We ran LAK on extra O atom at an interstitial site in an Pt(111)/a-Al2O3/Pt(111) sandwich (1.2 Å from the electrode's outer plane at interface 1, 9.9×10¹³ per cm²) (remark: one site in one model; run without spin; only its sign was checked against measurements) and found that its shift of the electron barrier (positive if the effective work function rises) is 0.09 eV.
We ran LAK on interstitial N in a stack of orthorhombic Hf0.5Zr0.5O2 between TiN(111) electrodes with 5.6 more O per nm² (1.4 Å from the electrode's outer plane at interface 2, 6.3×10¹³ per cm²) (remark: one site in one model; the defect moves or rebonds away from this site; the oxide holds a little charge at the Fermi level; only its sign was checked against measurements) and found that its shift of the electron barrier (positive if the effective work function rises) is 0.32 eV.
We ran r²SCAN on Nb_Hf in the TiN(001)/m-HfO2(010)/TiN(001) stack (3.1 Å from the electrode's outer plane at interface 1, in the monoclinic HfO2, at a site bonded to 7 O, 9.4×10¹³ per cm²) (remark: one site in one model; includes another atom's leaving its site; includes a wider rearrangement of the stack; another form of the defect shifts it differently; only its sign was checked against measurements) and found that its shift of the electron barrier (positive if the effective work function rises) is 0.19 eV.
We ran GGA-PBEsol on substitutional La at the Hf site in an amorphous HfO2 stack between W(110) electrodes with 6.2 extra O/nm² (2.7 Å from the electrode's outer plane at interface 1, at a site bonded to 7 O, 8.8×10¹³ per cm²) (remark: one site in one model; includes a wider rearrangement of the stack; another form of the defect shifts it differently; only its sign was checked against measurements) and found that its shift of the electron barrier (positive if the effective work function rises) is 0.43 eV.
When F on O's site in a stack of amorphous HfO2 between Ti3AlC(001) electrodes (1.8 Å from the electrode's outer plane at interface 1, at a site bonded to 1 Al + 2 Hf, 7.2×10¹³ per cm²) is calculated with LAK (remark: one site in one model; includes a wider rearrangement of the stack; only its sign was checked against measurements), the shift of the electron barrier (positive if the effective work function rises) is -0.06 eV.
When an orthorhombic Hf0.5Zr0.5O2 MIM capacitor with (001)-oriented W electrodes and one O replaced by F (2.2 Å from the electrode's outer plane at interface 2, at a site bonded to 1 W + 2 Zr, 7.5×10¹³ per cm²) is calculated with LAK (remark: one site in one model; includes a wider rearrangement of the stack; only its sign was checked against measurements), the shift of the electron barrier (positive if the effective work function rises) is 0.01 eV.
When interstitial B in a stack of amorphous Al2O3 between Mo(110) electrodes (1.6 Å from the electrode's outer plane at interface 1, 8.9×10¹³ per cm²) is calculated with HSE06 (remark: one site in one model; includes a wider rearrangement of the stack; another form of the defect shifts it differently; only its sign was checked against measurements), the shift of the electron barrier (positive if the effective work function rises) is -0.15 eV.
We ran GGA-PBEsol on O on N's site in a stack of amorphous HfO2 between TaN(001) electrodes (4.5 Å inside the electrode from interface 1, at a site bonded to 6 Ta, 8.0×10¹³ per cm²) (remark: one site in one model; only its sign was checked against measurements) and found that its shift of the electron barrier (positive if the effective work function rises) is 0.01 eV.
We ran GGA-PBEsol on interstitial H in a stack of monoclinic ZrO2(010) between TiN(001) electrodes with 5.5 more O per nm² (2.0 Å from the electrode's outer plane at interface 1, 9.2×10¹³ per cm²) (remark: one site in one model; only its sign was checked against measurements) and found that its shift of the electron barrier (positive if the effective work function rises) is -0.09 eV.
When F on O's site in a stack of amorphous Ta2O5 between TiN(001) electrodes (2.0 Å from the electrode's outer plane at interface 1, at a site bonded to 2 Ta + 1 Ti, 8.6×10¹³ per cm²) is calculated with GGA-PBEsol (remark: one site in one model; includes another atom's leaving its site; includes a wider rearrangement of the stack; another form of the defect shifts it differently; the oxide holds a little charge at the Fermi level; only its sign was checked against measurements), the shift of the electron barrier (positive if the effective work function rises) is 0.13 eV.
We ran GGA-PBEsol on extra H atom at an interstitial site in an Ru(0001)/a-HfO2/Ru(0001) sandwich (3.2 Å inside the electrode from interface 1, 10.5×10¹³ per cm²) (remark: one site in one model; only its sign was checked against measurements) and found that its shift of the electron barrier (positive if the effective work function rises) is 0.00 eV.
We ran HSE06 on O vacancy (V_O) in an MIM stack of amorphous SiO2 with TaN(001) electrodes, 4.0 more O atoms/nm² (3.9 Å from the electrode's outer plane at interface 2, in the amorphous SiO2, at a site bonded to 2 Si, 8.0×10¹³ per cm²) (remark: one site in one model; only its sign was checked against measurements) and found that its shift of the electron barrier (positive if the effective work function rises) is -0.15 eV.
When substitutional O at the N site in an amorphous Al2O3 stack between TiN(001) electrodes with 5.2 extra O/nm² (in the electrode's outer plane at interface 1, at a site bonded to 5 Ti, 8.6×10¹³ per cm²) is calculated with GGA-PBEsol (remark: one site in one model; only its sign was checked against measurements), the shift of the electron barrier (positive if the effective work function rises) is -0.06 eV.
When an O vacancy in a stack of amorphous SiO2 sandwiched between Mo(110) electrodes, with an excess of 1.8 O per nm² (3.6 Å from the electrode's outer plane at interface 1, in the amorphous SiO2, at a site bonded to 2 Si, 8.9×10¹³ per cm²) is calculated with r²SCAN (remark: one site in one model; includes a wider rearrangement of the stack; only its sign was checked against measurements), the shift of the electron barrier (positive if the effective work function rises) is -0.06 eV.
When F on O's site in a stack of amorphous HfO2 and amorphous SiO2 between TiN(001) electrodes with 1.7 more O per nm² (2.1 Å from the electrode's outer plane at interface 1 (with the amorphous HfO2), at a site bonded to 2 Hf + 1 Ti, 8.6×10¹³ per cm²) is calculated with HSE06 (remark: one site in one model; only its sign was checked against measurements), the shift of the electron barrier (positive if the effective work function rises) is -0.17 eV.
We ran r²SCAN on interstitial N in a stack of monoclinic HfO2(010) between Pt(111) electrodes (1.2 Å from the electrode's outer plane at interface 1, 9.4×10¹³ per cm²) (remark: one site in one model; only its sign was checked against measurements) and found that its shift of the electron barrier (positive if the effective work function rises) is 0.03 eV.
When carbon on oxygen's site in a stack of monoclinic HfO2(001) sandwiched between TaC(001) electrodes (1.3 Å from the electrode's outer plane at interface 1, at a site bonded to 2 Hf + 1 Ta, 7.5×10¹³ per cm²) is calculated with LAK (remark: one site in one model; the defect moves or rebonds away from this site; another form of the defect shifts it differently; only its sign was checked against measurements), the shift of the electron barrier (positive if the effective work function rises) is 0.04 eV.
When extra H atom at an interstitial site in an Pt(111)/a-SiO2/Pt(111) sandwich (1.7 Å from the electrode's outer plane at interface 1, 9.9×10¹³ per cm²) is calculated with LAK (remark: one site in one model; run without spin; only its sign was checked against measurements), the shift of the electron barrier (positive if the effective work function rises) is -0.02 eV.
When Al on Si's site in a stack of amorphous SiO2 between TiN(001) electrodes with 1.7 more O per nm² (2.1 Å from the electrode's outer plane at interface 1, at a site bonded to 1 N + 3 O, 8.6×10¹³ per cm²) is calculated with LAK (remark: one site in one model; only its sign was checked against measurements), the shift of the electron barrier (positive if the effective work function rises) is 0.31 eV.
When interstitial N in a stack of monoclinic HfO2(010) between Mo(110) electrodes (1.4 Å from the electrode's outer plane at interface 1, 9.4×10¹³ per cm²) is calculated with HSE06 (remark: one site in one model; only its sign was checked against measurements), the shift of the electron barrier (positive if the effective work function rises) is 0.10 eV.
We ran HSE06 on interstitial O in a stack of amorphous SiO2 between Ru(0001) electrodes with 1.1 more O per nm² (1.1 Å from the electrode's outer plane at interface 2, 10.5×10¹³ per cm²) (remark: one site in one model; run without spin; only its sign was checked against measurements) and found that its shift of the electron barrier (positive if the effective work function rises) is 0.10 eV.
We ran GGA-PBEsol on Al on Si's site in a stack of amorphous SiO2 between W(110) electrodes with 1.8 more O per nm² (3.0 Å from the electrode's outer plane at interface 1, in the amorphous SiO2, at a site bonded to 4 O, 8.8×10¹³ per cm²) (remark: one site in one model; includes another atom's leaving its site; includes a wider rearrangement of the stack; another form of the defect shifts it differently; only its sign was checked against measurements) and found that its shift of the electron barrier (positive if the effective work function rises) is 0.35 eV.